Calculated properties

β-Si3N4(0001) with 6.0 NH2 and 6.0 NH per nm², band of the antisymmetric N-H stretch of NH2 bonded to Hf (2 modes per cell) at the reacting site after the step N-Hf(NH2)(NEtMe)2* + NH3 → N-Hf(NH2)2(NEtMe)* + HNEtMe (earlier: Hf(NEtMe)4 binds at N-H and loses NEtMe as HNEtMe, then NH3 replaces the grafted group's NEtMe with NH2, releasing HNEtMe), 1.5 nm² cell / PBEsol (remark: the product may have lower forms) / average interatomic distance in the bonds that stretch: 1.022 Å
M-phase (P21/c) ZrO₂ (1̄11) film with 6 layers of metal ions and vacuum on both sides, with 2 H2O taken up on each face, doped with 2 Gd for Zr and 1 O vacancy per 44 Å² cell, dopants in the outermost cation layer / r2SCAN+rVV10 (remark: not checked against measurements) / average bond-vector distortion on doping, cation layer 1 counted from the dopant side: 0.39 Å / average bond-vector distortion on doping, cation layer 2 counted from the dopant side: 0.08 Å / average bond-vector distortion on doping, cation layer 3 counted from the dopant side: 0.03 Å / average bond-vector distortion on doping, cation layer 4 counted from the dopant side: 0.01 Å / average bond-vector distortion on doping, cation layer 5 counted from the dopant side: 0.00 Å / average bond-vector distortion on doping, cation layer 6 counted from the dopant side: 0.01 Å
fcc Ag, complex formed by Mn at a substitutional site and a single vacancy, in the lowest form on its migration path / PBEsol (remark: a rival form or path lies close; this method missed its lab check) / lowest principal elastic dipole moment (positive sign: defect expands the lattice): -5.4 eV / second-largest principal component of the elastic dipole tensor (positive if the defect expands the lattice): -5.3 eV / largest principal value of the elastic dipole tensor (positive for lattice expansion): -5.3 eV
α-cristobalite SiO₂ (101) with silanol number αOH = 4.9 nm⁻² (single silanols), Br atom (in a molecule with no bond to the surface; bonded to 3 F) of intact adsorbed BrF3, coverage 0.61 per nm² / PBEsol ΔSCF on r2SCAN+rVV10 geometries (remark: its lab check passed, but had no case like this; less sure, as electrons probably drifted into a level that the hole pulls down) / BE(Br 3d5/2) relative to E_vac of the surface prior to adsorption (single-line experimental calibration): 80.26 eV
AlEt3 adsorbed on bare monoclinic HfO2(001), coverage 0.95 per nm², intact / rev-vdW-DF2//r2SCAN+rVV10 (remark: not checked against measurements; counts from the monomer, though the vapour can be largely dimers; the surface is metastable, as it has a lower form; at best metastable, as a reacted form is lower in r2SCAN+rVV10) / energy of adsorption, negative when adsorption is favorable: -2.21 eV
zinc blende Si₀.₅Ge₀.₅ (space group F4̄3m), W incorporated on the Si sublattice, an ordered alloy, charge 0, spin 1, about Td symmetry, nucleus: W with 4 Ge at 2.48 to 2.49 Å, part of the defect and with the most spin / DD-PBE0 on HSE06 geometries / spin-up minus spin-down electron count in the atom's Voronoi cell: 1.647 electrons
Ga at the Σ19 (116)[11̄0] symmetric tilt grain boundary in bcc Mo, one solute atom per 0.61 nm² / PBEsol (remark: only its sign in r2SCAN was checked against measurements) / change in ideal work of separation per segregant atom, Rice-Wang thermodynamic model, segregant at its most favourable site on either fracture surface (negative if embrittling): -0.79 eV
Re diffusion along the Σ5 (310)[001] symmetric tilt grain boundary in fcc Ir / PBEsol (remark: the same calculation in r2SCAN missed its lab check) / Em(Re_Ir–V_Ir) along [001]: 1.69 eV / Em(Re_Ir–V_Ir) along [13̄0]: 2.10 eV / rhenium interstitial or interstitialcy migration barrier in the [001] direction: 0.82 eV
gas-phase dissociative ionization e⁻ + Zn(dmp)2 → Zn(dmp) + dmp⁺ (rearranged) + 2 e⁻, dmp: 3-dimethylaminopropyl / ωB97M-V//ωB97X-D3(BJ) (remark: not checked against measurements) / thermochemical reaction threshold ΔE(0 K): 8.33 eV
bixbyite O₃Y₂, complex formed by Al incorporated on the Y sublattice and an O interstitial, charge +2, C1 symmetry, local vibrational mode: the 3rd highest of 3 / r²SCAN (remark: may lie within the host's longitudinal optical band) / angle between ⟨110⟩ and the displacement of the defect Al atom: 3 deg
beta-Ga2O3 (space group C2/m), Be on Ga's site, tetrahedral Ga site, charge -1 / r2SCAN + T-matrix (remark: not checked against measurements; the defect's scattering is probably a little low; a charged defect's resonance can depend on the cell's size; the change in the bonds probably reaches beyond the atoms calculated) / lowest phonon resonance frequency (sharp or broad resonance) in the scattering phase shifts: 4.4 THz
amorphous indium gallium zinc oxide with an atomic ratio of In:Ga:Zn = 5:1:3, O atom (of a hydroxyl; neighbours Ga at 1.91 Å (which has 5 O), Zn at 2.00 Å (4 O), Zn at 2.10 Å (5 O); H at 1.102 Å; 1.1 Å from the defect) at interstitial H (charge -1; as a hydroxyl; nearest metals Ga at 2.3 Å, Zn at 2.4 Å, In at 2.7 Å, Zn at 2.8 Å and In at 2.9 Å) / r2SCAN ΔSCF (remark: a learned potential made the glass; it may ionize in a larger cell; metals trap two of the electrons, and in HSE06 such forms are almost never as stable as charge +1; includes a lasting rearrangement of the glass; without the cell's charged background, about 0.2 eV higher per unit of positive charge) / O 1s chemical shift in binding energy, referenced to the average of all O sites in the defect-free film: 0.72 eV
the reaction Ti(CH3)2(Cp)* → Ti(CH3)2* + (Cp)* on N/Ti-terminated TiN(100) / r2SCAN+rVV10//rev-vdW-DF2 (remark: this method puts whole depositions too far uphill) / reaction energy relative to isolated adsorbed species, without coadsorbate interactions: 1.16 eV
h-BN (space group P63/mmc), Mg on B's site next to O on N's site, at the measured lattice, charge -1, spin 1/2, about Cs symmetry, nucleus: B with 3 N at 1.48 to 1.51 Å, with the most spin / DD-PBE0 on HSE06 geometries / isotropic ¹¹B hyperfine coupling constant: 79.8 MHz / A_dip(¹¹B) (A∥ = A_iso + 2A_dip): 26.1 MHz / e²qQ/h for ¹¹B: 0.97 MHz / spin-up minus spin-down electron count in the atom's Voronoi cell: 0.411 electrons
H elimination from adsorbed SiH₂I₂ to adsorbed SiHI₂ on Si-terminated PtSi(011) (lattice axes b < a < c) carrying 6.3 I/nm², 1.58 nm² cell / harmonic transition-state theory on r2SCAN+rVV10//rev-vdW-DF2 (remark: the same calculation in rev-vdW-DF2 missed its lab check on clean surfaces' barriers; the surface itself rearranges) / log10 of the rate constant of the forward reaction in s⁻¹ at 200 °C: -7.9 / log10 of the rate constant of the forward reaction in s⁻¹ at 300 °C: -4.3 / log10 of the rate constant of the forward reaction in s⁻¹ at 400 °C: -1.8 / lg(k_rev/s⁻¹) at 300 °C, site-normalised, unit coverages: 2.4
amorphous In-Ga-O with In:Ga = 2:1, O atom (bonded to 3 In at 2.08 to 2.24 Å), defect-free, quenched sample 4 / r²SCAN (remark: such values missed their lab check; a learned potential made the glass) / NQCC C_Q for ¹⁷O: 5.94 MHz / asymmetry ηQ of the quadrupole coupling tensor: 0.57
monolayer of MoS2, then modified (S replaced by Cl: 2.9 per nm²), recoil ejection of Mo from the surface, kick along the outward normal to the Mo atom, which has 4 Mo-S and 2 Mo-Cl bonds to the surface and lies 1.90 Å below the highest atom, 1.40 nm² cell at 0 K, one trajectory after a recoil of 12.14 eV / r2SCAN molecular dynamics / potential energy change ΔV at 140.9 fs along the trajectory: 7.71 eV / potential energy change ΔV at 174.57 fs along the trajectory: 8.13 eV / potential energy change ΔV at 211.35 fs along the trajectory: 7.73 eV / potential energy change ΔV at 307.38 fs along the trajectory: 7.85 eV / potential energy change ΔV at 369.62 fs along the trajectory: 8.40 eV / potential energy change ΔV at 407.02 fs along the trajectory: 7.34 eV
hydroxylated α-Al₂O₃(0001) surface with 15.3 bridging OH groups per nm², band of the Al-O stretch of OH bonded to two Al and Hf (the higher in wavenumber of 2 such; one mode per cell) at the reacting site before the step O-H* + (O)2HfCl2* → (O)3HfCl* + HCl (earlier: HfCl4 binds at O-H and loses Cl as HCl, then the grafted group loses Cl as HCl to another O-H), 1.4 nm² cell / PBEsol (remark: such values missed their lab check in r2SCAN+rVV10; less sure, as it couples to atoms that were held) / harmonic vibrational wavenumber ν̃: 671 cm⁻¹
CFO(a) → CF(a) + O(a) on the Rh(100) facet / rev-vdW-DF2 (remark: not checked against measurements) / reaction energy relative to isolated adsorbed species, without coadsorbate interactions: -0.08 eV
sandwich of non-crystalline Al₂O₃ between molybdenum (110) slabs enriched in oxygen by 6.2 atoms per nm², added Al atom (bonded to 3 O at 1.84 to 1.90 Å and 1 Mo at 2.75 Å; 1.0 Å outside the electrode's outer plane) at Al on Mo's site (1.0 Å outside the electrode's outer plane) in a stack / PBEsol ΔSCF on r2SCAN geometries (remark: atoms' shifts narrowly missed their lab check; one small model of the interface; the stack has a lower, rebuilt form; the oxide's binding energies are probably too high) / Al 2p XPS peak position in binding energy (EF = 0, calibrated to one measured peak): 74.00 eV
outward transport of oxygen atoms at the IrSi (011) facet terminated by silicon, axes b < a < c, the most weakly bound atom of an adsorbed layer of 5.1 O atoms/nm² (4 per cell), with the others left on the surface, from its most stable site up to 2.15 Å deep to that on the surface / BEEF-vdW on rescaled rev-vdW-DF2 geometries (remark: not checked against measurements; the layer reconstructs the surface, and other reconstructions may be lower; a whole plane shifted sideways, so it may depend on the slab's size; metastable, as a structure with another adatom moved lies lower; the saddle leads to a state with another adatom moved; not the effective barrier, as the route passes a lower minimum that would trap the atom) / energy of the saddle point relative to the starting site, without zero-point energy: 0.16 eV
AlSc (space group Pm3̄m), bound He–vacancy pair, with the vacancy on the Sc site,, He next to 8 Al and 6 Sc, including the vacancy's formation, He taken from He gas, removed Sc referred to the pure element / PBEsol on rescaled r2SCAN geometries (remark: not checked against measurements) / solution energy E_sol excluding zero-point energy: 2.37 eV / energy of solution corrected for zero-point vibrations using r2SCAN frequencies: 2.44 eV
MoF₄* on Si-terminated Mo₃Si(110) precovered with 17.7 Si*/nm², 1.35 nm² cell / rev-vdW-DF2 (remark: the surface itself rearranges; the search may have missed a lower arrangement of the layer) / shortest Mo–Si bond length between adsorbate and surface: 2.51 Å / shortest F–Si bond length between adsorbate and surface: 1.70 Å / longest intra-adsorbate Mo-F bond length: 2.29 Å
gas-phase ligand-exchange reaction Rh(CH₂CHCH₂)₃ + Zn(C₂H₅)₂ → Rh(CH₂CHCH₂)₂(C₂H₅) + Zn(CH₂CHCH₂)(C₂H₅) / transition-state theory with Eckart tunneling on PW6B95-D3(BJ)//ωB97X-D3(BJ) (remark: not checked against measurements; part of the path wasn't followed, so the barrier may be higher; a lower saddle may exist) / log10(k∞/cm³ molecule⁻¹ s⁻¹) at 100 °C: -20.7 / log10(k∞/cm³ molecule⁻¹ s⁻¹) at 200 °C: -19.9 / log10(k∞/cm³ molecule⁻¹ s⁻¹) at 300 °C: -19.3 / log10(k∞/cm³ molecule⁻¹ s⁻¹) at 400 °C: -18.9